{"compound": "bare Mo(110) as against amorphous TiO₂ with 4.1 × 10¹⁴ OH/cm²", "system": "initial uptake of MoCl5 after the inhibitor 3-hexyne (100 Pa; a layer with a one-molecule gap in each cell wherever it stays), at 10 Pa precursor", "method": "transition-state theory on optB88-vdW//r2SCAN+rVV10 (no better than guessing on published processes)", "remark": "r2SCAN+rVV10 missed its lab check on sticking probabilities; first steps on ideal surfaces, not a film's selectivity; one patch of a glass that a learned potential made; this approach missed its lab check on selectivity; uptake on Mo(110) may be too high; uptake on TiO2 is rough", "base-10 logarithm of the uptake rate on Mo(110) relative to TiO₂ at 250 °C": 0.0, "base-10 logarithm of the uptake rate on Mo(110) relative to TiO₂ at 400 °C": 0.2, "base-10 logarithm of the uptake rate on Mo(110) relative to TiO₂ at 550 °C": 0.8}